Computed values

the reaction of H3O⁺(aq) with the InAs model cluster In(OH)2(H2O)-AsH2 that hydrolyzes the In–As bond (with 3 extra water molecules treated explicitly, 1 mol L⁻¹ etchant, via hydrolysis) was studied in DLPNO-CCSD(T)/CBS//B3LYP-D4 plus ωB97M-V/SMD solvation (remark: this method missed its lab check; includes the metal's uptake of water; the metal may hold too few waters), where its G(intermediate) − G(separated reactants) at 25 °C (bond intact, no new metal-bound group other than water) equals 8.2 kJ mol⁻¹, its G_rel(TS2) at 25 °C (In–As bond rupture, isolated reactants = 0) equals 22.6 kJ mol⁻¹ and its ΔG_PC relative to isolated reactants (T = 25 °C) equals 6.5 kJ mol⁻¹.

Within r²SCAN, As_Ga in the vicinity of the Al2O3/GaAs(001) (As-terminated) interface (8.1 Å into the GaAs from interface 2, the lower As-terminated (001) face of GaAs against Al2O3, at a site bonded to 4 As, Fermi level at the VBM of GaAs, against grey As and α-Ga) (remark: one site in one model; not checked against measurements) is found to have a formation energy, charge state +2 of 1.90 eV, a formation energy, charge state +1 of 1.97 eV and a formation energy, charge state 0 of 2.41 eV.

The etch step *Ga + *OH + HCl(g) → *Ga-Cl + H2O(g) (HCl turning OH into H2O; once the site has reacted with 1 HCl) on clean (010) face of beta-Ga2O3 (cell area 1.37 nm²) was studied in HSE06-D3(BJ)//r²SCAN+rVV10 (remark: not checked against measurements; the surface is metastable, as it has a lower form), where its E_ads of the reactant (negative if bound) equals -0.29 eV, its reaction energy ΔE_r (free reactants → free products) equals -0.08 eV and its E(adsorbed products) − E(separated reactants) equals -1.39 eV.

Within r²SCAN, an O atom (bonded to 4 Zn; 2.75 Å from the defect) at interstitial H (charge -1; as a hydroxyl; nearest metals Zn at 2.3 Å, Zn at 2.4 Å, Zn at 2.6 Å, Ga at 2.6 Å and Zn at 2.6 Å) in amorphous Ga-Zn oxide (Ga:Zn = 1:5) (remark: such values missed their lab check; a learned potential made the glass; metals trap two of the electrons, and in HSE06 such forms are almost never as stable as charge +1; includes a lasting rearrangement of the glass) is found to have a ¹⁷O NMR quadrupolar coupling parameter C_Q of -1.62 MHz and an electric field gradient asymmetry parameter of 0.54.

the Si vacancy on the Si/W-terminated (110) surface of C11b WSi2 (bulk-terminated surface) was studied in PBEsol + transition-state theory with r²SCAN vibrations (remark: the same calculation in r2SCAN missed its lab check on pure metals' adatoms; this ideal face wouldn't be stable in equilibrium; may not be converged with the cell's size), where its log10 of the mass-transfer surface diffusivity δ_s·D_s in cm^3/s along [-110] at 100 °C, stoichiometric composition equals -39.7, its log10 of the mass-transfer surface diffusivity δ_s·D_s in cm^3/s along [-110] at 300 °C, stoichiometric composition equals -29.4 and its log10 of the mass-transfer surface diffusivity δ_s·D_s in cm^3/s along [-110] at 400 °C, stoichiometric composition equals -26.6.

Within DD-RSH-CAM, a fluorine interstitial defect in zinc-blende cadmium telluride (space group F-43m) (remark: a lower state may be missing; spin-orbit coupling matters here, and is left out; this method missed its lab check) is found to have a transition level (+1/-1) above E_v of 0.39 eV and a transition level (+1/-1) below E_c of 1.57 eV.

A defect pair of a fluorine interstitial defect and a gallium-for-zirconium substitution in baddeleyite (zirconia) (charge-state-specific ground-state geometry) was studied in HSE (remark: not checked against measurements), where its relaxation volume of the defect with charge -2, electron chemical potential at the VBM equals -2.9 Å3, its relaxation volume (charge state -2, electron reservoir at the CBM) equals -1.7 Å3, its gradient of formation energy against tensile biaxial strain, (001) plane, charge -2, p-type limit (E_F at VBM) equals 54 meV/% and its ∂E_form/∂ε for [100] uniaxial loading with free lateral relaxation, tensile strain positive, charge -2, Fermi energy at the VBM equals 61 meV/%.

The nearest metal to an H on metal at an O vacancy holding one H (charge +1) in amorphous ternary oxide containing indium and gallium in a mole ratio of 3 to 1 was studied in r²SCAN ΔSCF (remark: not checked against measurements; a learned potential made the glass; some sites aren't minima in HSE06; some sites include a lasting rearrangement of the glass), where its site-to-site variation (1σ) in the Ga 2p core-level shift across the 10 sites where the atom in question is Ga equals 0.21 eV.

A defect pair of a fluorine-site vacancy and an yttrium-for-calcium substitution in cubic calcium fluoride (charge 0, atom: F with 1 Y at 2.32 Å and 3 Ca at 2.40 to 2.41 Å, 2.3 Å from the defect) was studied in HSE06 ΔSCF on r²SCAN geometries (remark: such values missed their lab check, which had only other elements), where its F 1s BE shift vs. pristine crystal equals 0.23 eV.

Within DD-r²SCAN, Mg on Hf's site next to Si on Hf's site in monoclinic HfO2 (space group P21/c) (in its lowest form at each charge) (remark: not checked against measurements) is found to have a minimum eigenvalue of the elastic dipole tensor P(q = -2), electron chemical potential at the VBM (positive for a defect that expands the host) of -10.5 eV, a P_2 (principal elastic dipole components ordered P_1 ≤ P_2 ≤ P_3, positive = expansive), q = -2, E_F = E_VBM of 1.7 eV and a largest principal elastic dipole component, q = -2, Fermi level referenced to and set at the VBM (positive sign for lattice dilation) of 9.8 eV.

Within r²SCAN, an O atom (bonded to 2 In and 1 Ga at 1.84 to 2.15 Å) in amorphous In-Ga-Zn oxide (In:Ga:Zn = 3:2:1) (defect-free, quenched sample 3) (remark: such values missed their lab check; a learned potential made the glass) is found to have a ¹⁷O NMR quadrupolar coupling parameter C_Q of 4.60 MHz and an electric field gradient asymmetry parameter of 0.31.

Within r²SCAN on r²SCAN+rVV10 geometries, a C atom (bonded to 3 H and Pt, and to W of the surface) of intact adsorbed Pt(MeCp)Me3 on uncovered (110) face of tungsten (adsorbed at an areal density of 0.88/nm²) (remark: partly dissociated, with a bond stretched by over 18%; at best metastable, as a reacted form is lower) is found to have a ground-state QTAIM charge of C of -0.30 e, a C Bader charge (core-hole state, incl. hole charge) of -1.10 e and a Bader electrons gained by the adsorbate upon core-hole creation (overestimates the charge transfer) of 0.68.

Within LDA, a periodic (111) heterostructure of alternating B1-phase MgO and ZnO layers (stress-free R-3m phase, 3/1 cation-plane repeat, pseudocubic a ≤ b ≤ c, monodomain, clamped (constant strain) at 0 K) (remark: not checked against measurements; r2SCAN+rVV10 misses the rise in permittivity seen in real (Be,Mg)O films) is found to have a min. principal dielectric constant (static) of 11.2, an intermediate principal static dielectric constant of 12.6 and a static dielectric constant κ along the highest-permittivity principal axis of 12.6.

Within rev-vdW-DF2 on r²SCAN+rVV10 geometries, the reaction Si-C + H2S → Si-SH + H-C of one molecule with one Si-C bond in amorphous SiOCN with 11 at.% H (Si40O40N18C10H14 model) (averaged over 3 representative bonds) (remark: the same calculation in r2SCAN+rVV10 missed its lab check on reaction energies; the glass is a bond-switching model; many such bonds gave no path) is found to have an E(product) − E(empty glass) − E(free molecule) of 0.81 eV.

A defect pair of a hydrogen interstitial defect and an oxygen-for-nitrogen substitution in boron nitride (space group F-43m) (charge +1, spin 1/2, about C3v symmetry, nucleus: N with 4 B at 1.54 to 1.57 Å, 4.54 Å from the atom with the most spin, mean of 3 alike) was studied in PBEsol on HSE06 geometries (remark: this charge is never the stable one), where its isotropic hyperfine parameter A_iso of ¹⁴N equals 4.06 MHz, its axial part b of the ¹⁴N hyperfine interaction (A∥ = a_iso + 2b) equals 0.54 MHz, its ¹⁴N nuclear quadrupole coupling constant equals -0.17 MHz and its local spin population from Voronoi analysis equals 0.009 electrons.

An O atom (bonded to 2 In and 1 Ga at 1.84 to 2.12 Å) in amorphous In-Ga-Zn oxide (In:Ga:Zn = 2:3:1) (defect-free, quenched sample 7) was studied in r²SCAN (remark: such values missed their lab check; a learned potential made the glass), where its ¹⁷O NMR quadrupolar coupling parameter C_Q equals 4.82 MHz and its electric field gradient asymmetry parameter equals 0.18.